Computed values

Q: What does DFT-PBEsol give for Al1 B1 N2 [Pca21] (+3% biaxial strain in the (001) plane, other dimensions held)?
A: The conduction-band effective mass is 0.63 m_0.

Task: estimate the DFT-PBEsol result for Mn3 Pd1 Ti4 [P4/mmm] (+1.6% uniaxial strain along [110], other dimensions held).
Answer: calculated band-gap energy 0.00 eV

Task: estimate the r²SCAN50 result for Cs8SeSTe2 [P2/m].
Answer: calculated smallest valence-to-conduction band gap at the same k-point 4.584 eV

Task: estimate the OFR2 result for Cs1 F6 Hg1 In1 [P312].
Answer: conduction-band effective mass 0.71 m_0

Q: What does DFT-r2SCAN give for Co1 Pt1 Rh6 [Cmmm]?
A: The density ρ is 13.20 g cm⁻³, the mean nearest-neighbor separation is 2.659 Å, the lattice parameter a is 5.386 Å, the lattice parameter b is 7.556 Å, the cell parameter along the c axis is 5.387 Å and the avg. NN distance at the Co site (12 neighbors) is 2.677 Å.

Q: What does PET-OMat-S (machine-learned potential) give for Co1 Ni1 Zn1 Zr1 [F222] (-1.5% biaxial strain in the (110) plane) (remark: doubtful: it relaxed to a cell whose proportions differ from the given one's by over 8%)?
A: The strain energy per atom is 1.041 meV atom⁻¹ and the mean in-plane normal stress in the tension-positive convention is -0.641 GPa.

Task: estimate the DFT-PBEsol result for Cd3 Mg2 S6 Zn1 [P2/m] (-3% uniaxial strain along [001]).
Answer: V/N 18.3 A^3/atom

Task: estimate the DFT-HSE06 result for Al3 Mn1 Ni2 [P4/mmm] (remark: doubtful: the cell isn't fully relaxed).
Answer: electronic DOS in a window of about ±0.4 eV centered on the Fermi energy 0.315 states/eV per atom, spin polarisation in the vicinity of the Fermi level 0.90 % and maximum local spin moment 3.989 Bohr magnetons

Q: What does WC give for Co2 W1 [Fd-3m] (no spin) (remark: doubtful: it includes the strain energy of another functional's geometry)?
A: The energy relative to the ferromagnetically initialized state is 0.04 meV per Co atom.

Q: What does mBEEF give for BaBiO3 [Pm-3m] (at 4 GPa)?
A: The calculated band-gap energy is 0.00 eV.

Task: estimate the DFT-HSE06 result for Bi3Se4 [R-3m].
Answer: calculated band-gap energy 0.00 eV

Task: estimate the DFT-r2SCAN result for As2 Cd2 P1 Pb2 Sb1 [P1].
Answer: V/N 30.7 A^3/atom

Q: What does DFT-HSE06 give for Pb1 Sn2 Te4 Zn1 [Pmm2] (at 1.5 GPa)?
A: The calculated band-gap energy is 0.00 eV.

Task: estimate the GAM result for Cu1 F6 Mo1 [R-3].
Answer: magnetic moment per atom 0.12 Bohr magnetons per atom

Q: What does DFT-PBEsol give for Hg1 In1 Pd10 Se2 [I4/mmm]?
A: The electronic DOS in a window of about ±0.4 eV centered on the Fermi energy is 0.362 states/eV per atom.

Task: estimate the DFT-HSE06 result for P1 Sc5 Se4 [I4/m] (at 4 GPa).
Answer: electronic DOS in a window of about ±0.2 eV centered on the Fermi energy 0.317 states/eV per atom

Task: estimate the PET-OMat-S+D3(BJ) (machine-learned potential) result for As4 La8 P1 Sb3 [I4/mmm].
Answer: V/N 30.4 A^3/atom

Q: What does DFT-r2SCAN give for Ba2 Se3 [P-1]?
A: The V/N is 34.3 A^3/atom.

Q: What does DFT-HSE06 give for O3 P1 Sr1 [I4/mmm]?
A: The calculated band-gap energy is 2.15 eV.

Task: estimate the AK13 result for Ga2 In2 Se3 Te3 [Cm] (remark: doubtful).
Answer: mean high-frequency relative permittivity 7.760 and directionally averaged long-wavelength refractive index 2.786

Q: What does MACE-MPA-0 (machine-learned potential) give for AgAlSnTe4 [I-4]?
A: The compression modulus is 25 GPa.

Task: estimate the rVV10 result for carbon disulfide [Cmce] (at 2 GPa).
Answer: lowest optical phonon frequency at Γ (imaginary shown as negative) 56.54 1/cm

Task: estimate the DFT (LDA) result for FePdNi6 [P4/mmm].
Answer: magnetic moment per atom 0.80 Bohr magnetons per atom

Q: What does DFT-PBEsol give for rock salt sodium fluoride (+1.6% biaxial strain in the (001) plane, other dimensions held)?
A: The mean nearest-neighbor separation is 2.314 Å, the minimum first-shell coordination distance d_min of F is 2.314 Å and the longest F bond length in the first coordination shell is 2.351 Å.

Task: estimate the PBE+U result for B4 Eu1 Mn4 [P42/n].
Answer: magnetic moment per atom 0.16 Bohr magnetons per atom

Task: estimate the v2-sregTM result for Co1 Ru2 Sb1 [Fm-3m].
Answer: magnetic moment per atom 0.51 Bohr magnetons per atom

Task: estimate the r²SCAN+D3(BJ) result for NbSn4S8Se2 [C2/m].
Answer: calculated band-gap energy 0.00 eV

Q: What does MACE-MPA-0+D3(BJ) (machine-learned potential) give for Li1 Se3 Ta1 [Pnma] (remark: doubtful: it relaxed to a cell whose proportions differ from the given one's by over 8%; without LO-TO splitting)?
A: The highest Γ-point phonon frequency is 449 1/cm.

Q: What does DFT-HSE06 give for Cd1 Se3 Sn2 [Immm] (remark: doubtful: it includes the strain energy of another functional's geometry)?
A: The heat of formation is -0.45 eV per atom.

Task: estimate the PET-OMat-S (machine-learned potential) result for Co1 P2 U1 [I4/mmm].
Answer: V/N 15.5 A^3/atom

Task: estimate the SevenNet-l3i5 (machine-learned potential) result for Hf4 Ru3 Zn1 [P4/mmm] (on the lattice of Hf4Fe3Zn).
Answer: single-crystal elastic constant C44 52.74 GPa, VRH Poisson's ratio 0.398, longitudinal sound speed in the polycrystalline material 4.505 km s⁻¹, shear sound speed (polycrystalline) 1.851 km s⁻¹ and θ_D from the mean sound velocity 246.7 K

Task: estimate the AM05 result for Ga3 Mn2 [P4/m] (spins ferromagnetic) (remark: doubtful: it includes the strain energy of another functional's geometry).
Answer: heat of formation -0.12 eV per atom